With r²SCAN+rVV10, we obtain for a (101) slab of Cd2AsI in No. 122 (remark: perhaps lowered by a distortion) a surface energy of 0.44 J/m².

With r²SCAN+rVV10, we obtain for a (010) slab of ordered ReSe0.5S1.5 in No. 2 a surface energy of 0.79 J/m².

With r²SCAN, we obtain for a (112) slab of ordered Hf0.75Ti0.25NiGe in No. 121 (ISPIN = 1) a surface energy of 2.13 J/m².

With r²SCAN, we obtain for a (331) slab of Sm2RhAg in No. 225 a surface energy of 1.03 J/m².

With r²SCAN, we obtain for a (10-1) slab of bismuth pyrotitanate in No. 9 (remark: may be polar) a surface energy of 0.87 J/m².

Calculations on a (001) slab of AgAu2Ge2Si3P6 in No. 121 with r²SCAN (remark: may be polar) yield a surface energy of 0.94 J/m².

Calculations on a (015) slab of LiBiS2 in No. 62 with r²SCAN yield a surface energy of 0.35 J/m².

With r²SCAN, we obtain for a (11-21) slab of Mn3Co3GeSiP in No. 174 a surface energy of 1.58 J/m².

With r²SCAN, we obtain for a (107) slab of thorium disilicide in No. 141 a surface energy of 0.94 J/m².

With r²SCAN+rVV10, we obtain for a (001) slab of PbSe4 in No. 19 a surface energy of 0.18 J/m².

With r²SCAN, we obtain for a (102) slab of ordered Ta0.5Nb0.5Ge0.5Si1.5 in No. 99 a surface energy of 1.88 J/m².

Calculations on a (121) slab of La2BeO4 in No. 62 with r²SCAN (remark: perhaps lowered by a distortion) yield a surface energy of 0.80 J/m².

Calculations on a (100) slab of LiGaAs4 in No. 76 with r²SCAN yield a surface energy of 0.64 J/m².

With r²SCAN, we obtain for a (001) slab of Zr2Al5Si in No. 12 a surface energy of 1.63 J/m².

With r²SCAN, we obtain for a (001) slab of ordered K0.5Na0.5MgHF2 in No. 71 a surface energy of 0.55 J/m².

Calculations on the (10-1) surface of Ga2Ti2O7 in C2/m with r²SCAN yield a surface energy of 0.80 J/m².

With r²SCAN, we obtain for the (031) surface of Gd2YH3O3 in Imm2 (remark: may be polar) a surface energy of 1.13 J/m².

Calculations on a (113) slab of TiNb2 in No. 69 with r²SCAN+rVV10 yield a surface energy of 2.35 J/m².

With r²SCAN, we obtain for the (10-12) surface of Cs8Ag3 in P-3m1 a surface energy of 0.12 J/m².

With r²SCAN, we obtain for a (001) slab of Ba4TiTa3O12 in No. 123 a surface energy of 1.21 J/m².

With r²SCAN, we obtain for the (0001) surface of LiAlB4 in P6/mmm a surface energy of 1.08 J/m².

With r²SCAN+U, we obtain for the (111) surface of Ra2CaWO6 in Fm-3m a surface energy of 1.14 J/m².

With r²SCAN, we obtain for a (10-1) slab of TiTaO3N in No. 4 a surface energy of 1.31 J/m².

Calculations on a (310) slab of Pt3P3S3Cl in No. 9 with r²SCAN yield a surface energy of 0.84 J/m².

Calculations on the (310) surface of La6Ni6P16S in I-43m (no spin) with r²SCAN yield a surface energy of 1.20 J/m².

Calculations on a (001) slab of low-temperature LaIr2Si2 with r²SCAN yield a surface energy of 1.40 J/m².

With r²SCAN, we obtain for a (001) slab of Rb2CdZn2GeTe6 in No. 15 a surface energy of 0.15 J/m².

With r²SCAN, we obtain for a (114) slab of BePdSe2 in No. 131 a surface energy of 0.68 J/m².

Calculations on a (11-1) slab of Pb4Sn2NbAsO13 in No. 5 with r²SCAN yield a surface energy of 0.81 J/m².

With r²SCAN, we obtain for a (111) slab of dichromium carbide in No. 60 a surface energy of 2.31 J/m².

With r²SCAN+rVV10, we obtain for a (110) slab of La3Ag in No. 221 a surface energy of 0.74 J/m².

With r²SCAN+rVV10, we obtain for the (110) surface of SnTe3O8 in Ia-3 a surface energy of 1.07 J/m².